DFT results

crystal, symmetry, system, method, remark, result, lab value
HfCo5, F-43m, -, r2SCAN, -, maximum local moment m_max 1.92 μB; spontaneous magnetization 1.21 T; abs((N_↑ − N_↓)/(N_↑ + N_↓)) at EF 53 %; energy by which FM order is favored over the best competing order 114 meV per magnetic atom, -
MgPtSi, Pnma, (112) surface, r2SCAN, -, electron work function 4.31 eV, -
CdZnTe2, P-4m2, -, r2SCAN+rVV10, -, volume per atom 31.2 Å³ per atom, -
P2O3, P21, -, DD-RSH-CAM, -, calculated energy band gap 2.75 eV, -
W3B4, P-4m2, (111) slab, r2SCAN, -, electron work function 4.81 eV, -
In2Al3P5, Cmc21, -, r2SCAN, -, volumetric mass density 3.44 g/cm^3; formation energy ΔEcp relative to the most competing phases 14 meV per atom; E_coh 3.83 eV per atom, -
Cu2SiO3, P2221, -, "the study of doping limits (r2SCAN, against HSE06's band edges)", -, EF − EV at the p-type doping limit -0.04 eV; E_CBM − E_pin for n-type doping 1.47 eV, -
NiTi2Mo14S31, P1, -, r2SCAN, -, volumetric mass density 4.59 g/cm^3; formation energy ΔEcp relative to the most competing phases 92 meV per atom; E_coh 4.78 eV per atom; N(EF) 0.14 per eV per atom, -
Rb(HNO3)3(NO3), R3, -, r2SCAN+rVV10, -, modulus of rigidity (G) 4 GPa; E-modulus 10 GPa, -
In4Se3S3, I41md, Ag at an interstitial site (Ag_i), r2SCAN, may include the filling of a band, Eb of one added Ag atom 0.05 eV, -
Pt3Cu6Ge, Cmmm, -, r2SCAN+rVV10, -, E_f -0.16 eV per atom, -
Pd5Sb, Cmmm, "(131) slab, slab: large", RPBE, -, RPBE ΔE_ads(*H) -0.39 eV; RPBE ΔE_ads(*S) -1.08 eV; RPBE adsorption energy difference E_ads(H) − E_ads(S) 0.69 eV, -
Sr6Zr3O10S2, P21/c, -, r2SCAN, -, net magnetization 0.00 Bohr magnetons per atom, -
Ba2CaB2N4, C2/m, (310) slab, r2SCAN+rVV10, perhaps lowered by a distortion, E_surf 1.09 J m⁻², -
Ti2O3(HF)(OH)F·2H2O, P-1, (001) surface, band alignment in G0W0 (on r2SCAN's bands), -, quasiparticle ionisation energy (IE) from G_0W_0 9.37 eV; G0W0 electron affinity of the most stable surface 4.63 eV, -
alpha-LiGaO2, R-3m, -, r2SCAN+rVV10, -, calculated smallest direct gap 5.11 eV, "LiGaO2 (orthorhombic, Pna21): band gap 5.6 eV"